Simulation summary

LiC [P6$_3$/mmc, No. 194] by DFT (PBEsol) (remark: doubtful) -> mean distance to the nearest neighbour 1.961 Å, lattice constant a 3.594 Å, lattice constant c 3.921 Å, shortest distance from Li to another atom 1.961 Å
magnesium aluminate (MgAl$_2$O$_4$) [Imma, No. 74], (010) biaxial strain, ε$_∥$ = +2.4%, ε$_⊥$ = 0 by DFT (PBE) -> mean distance to the nearest neighbour 1.889 Å, shortest distance from O to its first shell of neighbours 1.813 Å, longest distance from O to its first shell of neighbours 2.113 Å
SnPtSe4, sheet, -1.5% biaxial strain in its plane by DFT (PBE) -> mean distance to the nearest neighbour 2.560 Å, height between the outermost atoms 3.068 Å, shortest distance from Se to its first shell of neighbours 2.530 Å, longest distance from Se to its first shell of neighbours 2.718 Å
ScInNb$_2$O$_8$ [P2, No. 3], strained +1.5% in shear between [001] and [010] by DFT (PBEsol) -> mean distance to the nearest neighbour 1.944 Å, shortest distance from Sc to its first shell of neighbours 2.055 Å, longest distance from Sc to its first shell of neighbours 2.225 Å
V$_3$Ge [Pm$\bar{3}$n, No. 223], cell parameters taken from Cr$_3$Ge by DFT (PBEsol) -> mean distance to the nearest neighbour 2.330 Å, mean distance from the V site to its 14 nearest neighbours 2.631 Å
MoS2, sheet, +2.4% biaxial strain in its plane by DFT (r2SCAN) -> mean distance to the nearest neighbour 2.425 Å, height between the outermost atoms 3.059 Å, shortest distance from S to its first shell of neighbours 2.425 Å, longest distance from S to its first shell of neighbours 2.425 Å
Pb3Si5 [Amm2], on the lattice of Sn3Si5 by DFT (PBEsol) -> mean distance to the nearest neighbour 2.441 Å, mean distance from the Pb site to its 4 nearest neighbours 2.681 Å
Co$_3$NiSi$_8$ [C2/m, No. 12], uniaxially strained by +2% along [100], zero transverse strain by DFT (PBE) -> mean distance to the nearest neighbour 2.327 Å, shortest distance from Si to its first shell of neighbours 2.321 Å, longest distance from Si to its first shell of neighbours 2.378 Å
BaNiOSe [Cmcm], +1% uniaxial strain along [100], other dimensions held by DFT (PBE) -> mean distance to the nearest neighbour 2.290 Å, shortest distance from Se to its first shell of neighbours 2.363 Å, longest distance from Se to its first shell of neighbours 2.363 Å
Ni3Ga4 [C2/m], on the lattice of Ni3Al4 by DFT (PBE) -> mean distance to the nearest neighbour 2.422 Å, mean distance from the Ga site to its 5 nearest neighbours 2.470 Å
Cr2Te3 [R-3], +3.6% uniaxial strain along [0001], other dimensions held by DFT-LDA -> mean distance to the nearest neighbour 2.665 Å, shortest distance from Te to its first shell of neighbours 2.662 Å, longest distance from Te to its first shell of neighbours 2.688 Å
PdCuAuSn [Pmm2, No. 25], (100) biaxial strain, ε$_∥$ = -3.6%, ε$_⊥$ = 0 by DFT (r2SCAN) -> mean distance to the nearest neighbour 2.683 Å, shortest distance from Pd to its first shell of neighbours 2.673 Å, longest distance from Pd to its first shell of neighbours 2.897 Å
ordered Ga$_{0.75}$Al$_{0.25}$As$_{0.75}$Sb$_{0.25}$ [Cm, No. 8], uniaxially strained by +1.6% along [001], zero transverse strain by DFT (r2SCAN) -> mean distance to the nearest neighbour 2.486 Å, shortest distance from As to its first shell of neighbours 2.456 Å, longest distance from As to its first shell of neighbours 2.525 Å
TiSnS$_4$, sheet, under an in-plane biaxial strain of +1% by DFT (PBE) -> mean distance to the nearest neighbour 2.493 Å, height between the outermost atoms 2.871 Å, shortest distance from Sn to its first shell of neighbours 2.557 Å, longest distance from Sn to its first shell of neighbours 2.633 Å
CdCoO$_2$ [Pmmm, No. 47], cell parameters taken from CdMnO$_2$ by DFT (PBE) -> mean distance to the nearest neighbour 2.313 Å, mean distance from the Co site to its 6 nearest neighbours 2.318 Å
SrRu2As2 [I4/mmm], -3% uniaxial strain along [100], other dimensions held by DFT (PBEsol) -> mean distance to the nearest neighbour 2.562 Å, shortest distance from Ru to its first shell of neighbours 2.385 Å, longest distance from Ru to its first shell of neighbours 2.407 Å